First-principles data

NbMo7 (R-3m), tantalum replacing niobium (Ta_Nb), 1 in 4 | optB88-vdW | average DOS within approximately ±0.4 eV of the Fermi level 0.570 states/eV per atom